reduced-density amorphous InGaZnO4 (ρ = 5.53 g cm⁻³), In atom (bonded to 6 O; 3.56 Å from the defect) at an O vacancy (charge +2; the missing O was bonded to 3 In; nearest metals In at 2.3 Å, In at 2.4 Å, In at 3.0 Å, Ga at 3.5 Å and In at 3.6 Å) by LAK on r2SCAN geometries (remark: such values missed their lab check, which had only other elements; a learned potential made the glass; includes a lasting rearrangement of the glass) → ¹¹⁵In quadrupole coupling C_Q (eQV_zz/h) -196 MHz